First-principles data

| Formula | Space group | Method | ΔE_f [eV atom⁻¹] |
|---|---|---|---|
| orthorhombic zirconium orthogermanate | Cmmm, no. 65 | MACE-MPA-0 (machine-learned potential) | -2.56 |